Simulation summary

When Se2 Te2 V1 W1 (space group P3m1, #156) is calculated with optB86b-vdW, the net moment is 0.14 μB per atom.

We ran DFT (r2SCAN) on La2Y2Ni3O10 (space group I4/mmm) and found that its net moment is 0.20 μB per atom.